{"formula": "Cu₂Al₂Te₃S", "sg": "C2, No. 5", "xc": "an optimally tuned hybrid (PBE-based, with a spin-orbit correction)", "offset of the lowest direct gap above the band gap, calculated with the optimally tuned hybrid [eV]": 0.00}
{"formula": "CrW₇S₁₆", "sg": "P-6m2, No. 187", "xc": "HSE06+D3", "largest atomic magnetic moment [Bohr magnetons]": 1.52, "magnetisation μ0M [T]": 0.00}
{"formula": "CuCd₂InSe₄", "sg": "I-42m, No. 121", "xc": "r²SCAN+rVV10", "weighted surface energy of the Wulff shape [J m-2]": 0.53, "fraction of the Wulff shape covered by the predominant {hkl} family [%]": 52, "Wulff shape flatness": 1, "elongation of the Wulff polyhedron": 1.07, "Wulff crystal sphericity": 0.93, "nanoparticle formation energy (size 5 nm) [eV atom⁻¹]": -0.511}
{"formula": "ZrIr₂Si₂", "sg": "I4/mmm, No. 139", "xc": "DFT (r2SCAN)", "net magnetization [μB/atom]": 0.00}
{"formula": "CoPt₄", "sg": "I4/mmm, No. 139", "xc": "DFT (r2SCAN)", "bulk modulus B0 [GPa]": 254}
{"formula": "Zn5TeSe4", "sg": "I-4", "xc": "DFT (r2SCAN)", "shear modulus G [GPa]": 29, "elastic modulus (E) [GPa]": 75}
{"formula": "MgAl₂C₂", "sg": "P3m1, No. 156", "xc": "DFT (r2SCAN)", "formation enthalpy [eV atom⁻¹]": 0.05}
{"formula": "Y₃InO", "sg": "Pm-3m, No. 221", "case": "(110) facet", "xc": "DFT (r2SCAN)", "vacuum work function [eV]": 3.10}
{"formula": "YAl₂N₃", "sg": "Cmc2₁, No. 36", "case": "Sᵢ center", "xc": "the study of a defect (r²SCAN, against HSE06's band edges)", "E_form (mid-gap Fermi level, growth conditions favoring the defect) [eV]": 5.01, "formation energy of the interstitial with the Fermi level at midgap, referenced to the pure element [eV]": 2.83}
{"formula": "TaRhTe4", "sg": "Pmn21", "xc": "r²SCAN+rVV10", "shear modulus G [GPa]": 19, "elastic modulus (E) [GPa]": 48}
{"formula": "Bi₅Pt₂O₁₂", "sg": "C2/m, No. 12", "xc": "DFT (r2SCAN)", "V/N [A^3/atom]": 14.5}
{"formula": "Ag₃ScCl₆", "sg": "R-3, No. 148", "xc": "r²SCAN+rVV10", "net magnetization [μB/atom]": 0.00}